Computed values

[r²SCAN+rVV10] bare AlN(10-10), C atom (bonded to 3 H and N; one of 4 alike) of intact adsorbed Hf(NEtMe)4, coverage 0.59 per nm² (remark: partly dissociated, with a bond stretched by over 18%; at best metastable, as a reacted form is lower): smallest bonded C–H distance = 1.08 Å, d_max(C–H) = 1.12 Å, r(C-N) = 1.47 Å, z − z(top heavy atom of the adsorbate-free surface) = 2.2 Å
[r²SCAN+rVV10] amorphous Al2O3 with a surface fluorine density of 7.2 nm⁻², C atom (bonded to 3 H and N; one of 4 alike) of intact adsorbed SiMe2(NMe2)2, θ = 0.90 nm⁻² (remark: one small patch, and a learned potential made the glass; the surface is metastable, as it has a lower form): smallest bonded C–H distance = 1.09 Å, d_max(C–H) = 1.10 Å, r(C-N) = 1.49 Å, z − z(top heavy atom of the adsorbate-free surface) = 1.0 Å